formula & space group & system & method & remark & result \\
\hline
CaMgSn & P4/nmm, no. 129 & Bi_{Sn}, sublattice concentration 1/8 & vdW-DF2 & doubtful: it includes the strain energy of another functional's geometry & substitutional energy 0.06 eV \\
Y4TeSe2 & R-3m & neutral Se interstitial, 28-atom cell & BLYP & - & density of states within about 0.4 eV of the Fermi energy 0.539 states/eV per atom \\
Cs2MnF5 & P4/mmm, no. 123 & - & MS1 & not the ground state & calculated occupied-unoccupied gap 1.140 eV \\
Pd6Zn2B & Fm-3m, no. 225 & (111) facet, slab thickness = 4.6 Å & WC & doubtful: it includes the strain energy of another functional's geometry & surface energy σ 1.66 J/m² \\
CrPd3Au & C2/c, no. 15 & - & r²SCAN+rVV10 & not the ground state & calculated band gap 0.00 eV \\
BaI2O6 & C2/c & (010) surface, 7.9 Å film & sX-LDA & - & calculated band gap 4.79 eV \\
Sc2Ta5VRu8 & I4/mmm, no. 139 & - & PET-OMat-S (machine-learned potential) & - & mean atomic volume 15.8 A^3/atom \\
Tl6SBr4 & P4/mnc & neutral S vacancy, 44-atom cell, from the pure elements & DFT-HSE06 & doubtful: it includes the strain energy of another functional's geometry & ΔEf 2.38 eV \\
BaZnIn3 & I4mm & Hg substituting for Zn, 1 in 5 & WC & - & density of states within about 0.4 eV of the Fermi energy 0.373 states/eV per atom \\
Zr3C2S & P63/mmc & Si substituting for C, 1 in 16 & DFT-PBEsol & - & density of states within about 0.4 eV of the Fermi energy 0.220 states/eV per atom \\
LaNiCuSi2 & - & (100) film, about 8 Å thick (on the ordered crystal's own axes) & DFT-r2SCAN & - & E_vac − EF 3.85 eV \\
TiPt2Al & P4/mmm, no. 123 & neutral Al_{Ti}, in-plane strain: -1% biaxial, plane: (001), cell size: 48 atoms, μi = μi(pure element) & DFT-PBEsol & - & ΔEf 0.53 eV \\